Computed values

We ran r2SCAN+rVV10 on Ti3NbSn2C2 (P3m1, #156) and found that its formation enthalpy is -0.76 eV/atom.
When CaCuBi (P6_3/mmc, #194) is calculated with DFT-r2SCAN, the formation enthalpy is -0.57 eV/atom.